{"formula": "ScGaAl2N4", "sg": "Cmmm", "case": "+1.5% uniaxial strain along [100]", "xc": "PET-OMAD-S (machine-learned potential)", "lowest optical phonon at the zone centre (negative if imaginary) [cm⁻¹]": 174.3}
{"formula": "V-Cr compound V2Cr3", "sg": "I4/mmm", "xc": "MS0", "density of states within about 0.2 eV of the Fermi level [states/eV per atom]": 0.658}
{"formula": "Ga2AlB3N2Sb4", "sg": "Cm", "case": "lattice fixed to that of Ga2AlB3N2As4", "xc": "WC", "density of states within about 0.4 eV of the Fermi level [states/eV per atom]": 0.312}
{"formula": "InAl2P2Sb", "sg": "Cm", "xc": "LDA", "computed band gap [eV]": 0.17}